Computed values

NiO/MgO/Ag(100) under 1.5% tensile strain was studied in VASP (PBE+U), where its work function equals 3.79 eV, its ordering energy equals 42.0 meV and its work of separation equals 0.367 J/m². Within our DFT code (rVV10), CHA zeolite SiO2 with 0 bridging S atoms is found to have a stiffness under even strain of 55.1 GPa, a static permittivity of 2.91 and a binding of H2O of 29.7 kJ/mol.